First-principles data

Calculations on MoSSe (P-6m2) (biaxially strained by +3% in the (0001) plane, cell otherwise fixed) with GLLB-SC yield an effective mass of electrons of 0.54 mₑ.
With PET-MAD-S 1.6 (machine-learned potential), we obtain for ordered Ge0.5Si0.5C (P3m1) (remark: without LO-TO splitting) an ω_max(Γ) of 859 1/cm.
With DFT-r2SCAN, we obtain for GaBP2 (R3m) a directional harmonic mean hole mass ⟨1/m_h*⟩⁻¹ of 0.259 mₑ.
Calculations on ordered W0.5Mo1.5N (C2/m) with DFT (LDA) yield a volume of 11.7 Å³ per atom.
With PET-OMat-S (machine-learned potential), we obtain for ordered Sc0.6Al0.4N (R-3m) ((0001) plane strained biaxially by -3%) an E_strain of 32.09 meV per atom and an avg. in-plane stress (+ = tension) of -17.41 GPa.
Calculations on AlPN2 (Pmma) with SevenNet-l3i5 (machine-learned potential) (remark: doubtful: it includes the strain energy of another functional's geometry) yield a heat of formation of -0.12 eV atom⁻¹.
With SevenNet-l3i5 (machine-learned potential), we obtain for BaSrHf2O6 (Fm-3m) a heat of formation of -3.37 eV atom⁻¹.
Calculations on CuZnSe2 (R3m) ((0001) plane strained biaxially by -2%) with DFT-r2SCAN yield a density of states within about 0.2 eV of the Fermi energy of 0.461 states/eV per atom, an average Fermi velocity of 4.465 10⁵ m/s, an E_strain of 6.548 meV per atom and an avg. in-plane stress (+ = tension) of -2.443 GPa.
Calculations on Ca3BaO (Pm-3m) with MACE-MPA-0 (machine-learned potential) yield a lowest zone-center optical phonon frequency (negative if imaginary) of -150.7 1/cm.
With DFT-PBEsol, we obtain for a sheet of Al2BN3 (+2% biaxial strain in its plane) (remark: without LO-TO splitting) an ω_max(Γ) of 1046 1/cm.
Calculations on VWSe2Te2 (P3m1) (on the lattice of NbWSe2Te2) with PBE+D3(BJ) yield a net spin moment of 0.14 Bohr magnetons per atom.
Calculations on ordered W0.75Mo0.25S2 (Pmm2) with PBE+D3(BJ) yield a cell length a of 3.153 Å, a unit-cell parameter b of 12.13 Å, a lattice parameter c of 5.462 Å, a ρ of 7.186 g/cc, an average nearest-neighbour interatomic distance of 2.405 Å and a min. W–1NN distance of 2.400 Å.
Calculations on YSi (Fm-3m) with DFT-PBE yield a volume of 24.6 Å³ per atom.
Calculations on Zr2NCl (P-6m2) (+2.4% biaxial strain in the (0001) plane, other dimensions held) with MS2 yield a density of states within about 0.2 eV of the Fermi energy of 0.432 states/eV per atom and an average Fermi velocity of 3.725 10⁵ m/s.
With DFT-PBEsol, we obtain for Sr3HfTiO7 (I4mm) (-2.4% uniaxial strain along [100]) an E_strain of 7.453 meV per atom and an applied uniaxial stress (σ > 0 for tension) of -6.949 GPa.
Calculations on TaSiC2 (P3m1) (+2.25% shear strain between [11-20] and [1-100]) with DFT-PBEsol yield a density of states within about 0.2 eV of the Fermi energy of 0.481 states/eV per atom, an average Fermi velocity of 3.362 10⁵ m/s, an E_strain of 2.546 meV per atom and a shearing stress (τ) of 2.906 GPa.